| Crystal | Symmetry | Case | Theory | Remark | Result |
|---|---|---|---|---|---|
| FeCl⁻ formation through loss of neutral CO in DEA to gaseous FeCl(CO) | - | - | ωB97M-V//ωB97X-D3(BJ) | not checked against measurements | 0 K thermochemical limit for the reaction -0.21 eV |
| gas-phase electron-impact dissociative ionization NiCl2(PH3) + e⁻ → PH3⁺ + NiCl2 + 2e⁻ | - | - | r2SCAN-D4//ωB97X-D3(BJ) | not checked against measurements | 0 K thermochemical limit for the reaction 10.56 eV |
| Ba-substituted perovskite SrTiO3 (2 Ba on Sr sites per 8 formula units) | - | one quasi-random cell, stress-free, space group Cm, pseudocubic axes a ≤ b ≤ c, single domain at 0 K and fixed strain | PBEsol | the same calculation in r2SCAN+rVV10 missed its lab check; seems to include a switch that may be irreversible; the cell is polar, so this may be a frozen ferroelectric's response; omits the quantum motion that keeps real SrTiO3 non-polar | effective dielectric constant along the a axis over a ±1 MV/cm field range 251; field-induced polarization along a at 1 MV/cm (stiffer sense) 12.26 μC/cm²; energy storage density at 1 MV/cm along the a axis, in the stiffer sense 4.69 J/cm³; ΔP_a at E = 1 MV/cm (softer polarity) 32.02 μC/cm²; energy storage density (ESD) at 1 MV/cm in the softer of the ±a directions 4.28 J/cm³ |
| LaF3(0001) facet | - | ligand transfer F* + TiCl4 → Cl* + TiFCl3, which hands Cl to a top La atom (originally bonded to 9 F), 1.33 nm² surface cell | RPBE//r2SCAN+rVV10 | not checked against measurements | adsorption energy before reaction (negative if bound) 0.19 eV |
| Al adatom on Mo(100) | - | - | RPBE | the same calculation in r2SCAN+rVV10 missed its lab check on metal adatoms | energy of adsorption from the free atom (negative for stable adsorption) -4.273 eV |
| Pt5TlSi | P4/mmm | at the r2SCAN equilibrium geometry | PBEsol | - | average carrier speed at the Fermi level 5.56 ×10⁵ m/s |
| gaseous CH2F2 | - | - | PBE0-D3(BJ) | - | d(C-H), centre to ligand 1.092 angstrom; d(C-F), centre to ligand 1.352 angstrom; intrinsic atomic orbital (IAO) charge of the central C atom 0.29 e; Bader partial charge on the C centre 1.23 e |
| porous OSG (SiCOH) network of composition Si27C18O45H54 with three Si atoms for every two methyl groups | - | reaction Si-O + NH3 → Si-NH2 + H-O of one molecule with one Si-O bond, at the top of the barrier, where Si bonded to 3 O and 1 C is attacked and O bonded to 2 Si (bond angle 128°) leaves, for one 1.64 Å bond chosen for a low TS | r2SCAN+rVV10 | the glass is a bond-switching model | imaginary frequency (rest of the glass fixed) 71 cm⁻¹; distance of the departing oxygen atom from the attacked silicon atom 2.35 angstrom; distance of the molecule's nitrogen atom from the attacked silicon atom 1.88 angstrom; N(molecule)–H(transferred) distance 1.07 angstrom; d(O_leaving–H_transferred) 1.58 angstrom |
| wurtzite GaN | P63mc | As on N's site, charge +1, 1 unpaired electron, no free-carrier scattering, averaged over directions | r2SCAN + T-matrix and Boltzmann transport | this method missed its lab check on dopants that give free carriers; the defect's scattering is probably a little low; leaves out scattering by the defect's spin or reorientation; rough, as its electronic state depends on the k-points; sensitive to a small gap between the defect's levels | defect concentration giving Δκ_L/κ_L,0 = −10% at room temperature 3.6e+18 cm^-3; defect concentration giving Δκ_L/κ_L,0 = −50% at room temperature 4.9e+19 cm^-3 |
| the gas-phase dissociation WOBr3⁻ → WOBr2⁻ + Br | - | - | ωB97M-V//ωB97X-D3(BJ) | not checked against measurements | fragmentation energy at 0 K 3.68 eV |
| InP(100)-(2×2), ending in P dimers with one H each | - | etch step *In + *PH2 + HF(g) → *In-F + PH3(g) (HF turning PH2 into PH3; once the site has reacted with 1 HF), 1.39 nm² cell | r2SCAN+rVV10 | not checked against measurements; a spin crossing wasn't calculated; the product is barely a minimum | reverse activation barrier relative to the adsorbed products 0.00 eV |
| zirconium disilicide (ZrSi2) | Cmcm | (021) facet, outer planes as cut: Si/Si/Si/Zr at depths of 0.0/0.9/1.3/2.0 Å, axes: 3.7 × 14.8 × 3.7 Å | RPBE//rev-vdW-DF2 | not checked against measurements; the surface reconstructs far from this termination | surface energy (at mid-range chemical potentials) 1.45 J m⁻² |